Task: estimate the vdW-DF3-opt1 result for Ga4S5Se (No. 8).
Answer: E_form -0.67 eV per atom

Task: estimate the hybrid DFT (HSE06) result for CsIr3Rb2S6 (No. 8).
Answer: E_form -0.82 eV per atom

Q: What does DFT (r2SCAN) give for MgAu5 (P-62m)?
A: The E_form is -0.26 eV per atom.

Q: What does DFT (r2SCAN) give for CuGaNi2 (No. 123)?
A: The E_form is -0.26 eV per atom.

Q: What does DFT (PBEsol) give for AgBaGe2Si (No. 107)?
A: The E_form is -0.38 eV per atom.

Q: What does DFT (r2SCAN) give for NbTa (No. 227)?
A: The E_form is 0.00 eV per atom.

Task: estimate the WC result for Cd2Mg2SSe3 (No. 156).
Answer: E_form -0.92 eV per atom

Task: estimate the MS0 result for Bi2O2Sr2Te3 (No. 12).
Answer: E_form -1.44 eV per atom

Task: estimate the DFT (PBEsol) result for SrMgLa2 (Pmm2).
Answer: E_form 0.05 eV per atom

Q: What does SevenNet-0 (machine-learned potential) give for DyLuO4 (No. 8) (remark: doubtful: it relaxed to a cell whose proportions differ from the given one's by over 8%)?
A: The E_form is -2.99 eV per atom.

Task: estimate the DFT (PBEsol) result for Mg2Se3Te3Zn4 (No. 156).
Answer: E_form -0.66 eV per atom

Q: What does SevenNet-l3i5 (machine-learned potential) give for ScPd2Si2 (I4/mmm)?
A: The E_form is -0.82 eV per atom.

Q: What does DFT (r2SCAN) give for In2OY6 (No. 225)?
A: The E_form is -1.02 eV per atom.

Q: What does OFR2 give for CHf2N3Ti2 (No. 47)?
A: The E_form is -1.78 eV per atom.

Task: estimate the DFT (PBEsol) result for Al2HfO5 (No. 15).
Answer: E_form -3.16 eV per atom

Q: What does DFT (r2SCAN) give for Cd3S2Se (P63mc)?
A: The E_form is -0.80 eV per atom.

Q: What does r2SCAN+D3(BJ) give for O4SnTi (No. 109)?
A: The E_form is -2.59 eV per atom.

Task: estimate the DFT (LDA) result for CaCl2-type ruthenia (No. 58) (remark: doubtful: it includes the strain energy of another functional's geometry).
Answer: E_form -1.41 eV per atom
As measured, RuO2 (P42/mnm) has a formation enthalpy of -72.8 kcal/mol (298 K).

Q: What does DFT (r2SCAN) give for RbLiPtF6 (P312)?
A: The E_form is -2.34 eV per atom.

Task: estimate the DFT (LDA) result for Cd4HgSeTe4 (No. 160) (remark: doubtful: it includes the strain energy of another functional's geometry).
Answer: E_form -0.31 eV per atom

Task: estimate the DFT (r2SCAN) result for Ge2P6SiZn3 (No. 5).
Answer: E_form -0.29 eV per atom

Q: What does PET-OMAD-S (machine-learned potential) give for Ge2NbW2Zr (No. 99)?
A: The E_form is -0.36 eV per atom.

Q: What does HSE06+D3(BJ) give for Te8Ti3Zr (No. 166) (remark: doubtful: it includes the strain energy of another functional's geometry)?
A: The E_form is -0.82 eV per atom.

Task: estimate the N12 result for As2GaIn3N2 (No. 35).
Answer: E_form 0.16 eV per atom

Task: estimate the DFT (LDA) result for F6OsRb (No. 166).
Answer: E_form -2.36 eV per atom

Q: What does hybrid DFT (HSE06) give for K2AuCoO4 (Pm)?
A: The E_form is -1.11 eV per atom.

Q: What does DFT (r2SCAN) give for Cl4H2LiRb (No. 97)?
A: The E_form is -1.27 eV per atom.

Task: estimate the OFR2 result for N5Nb4Ta (No. 38).
Answer: E_form -1.41 eV per atom

Task: estimate the hybrid DFT (HSE06) result for Hf2NSe (No. 160).
Answer: E_form -1.37 eV per atom

Q: What does PET-OMat-S (machine-learned potential) give for As4In5Sb (No. 82)?
A: The E_form is -0.20 eV per atom.

Task: estimate the PET-OMAD-S (machine-learned potential) result for N2WZr (No. 187).
Answer: E_form -0.93 eV per atom

Task: estimate the PET-OMat-S (machine-learned potential) result for GeSe4Sn (No. 112).
Answer: E_form -0.27 eV per atom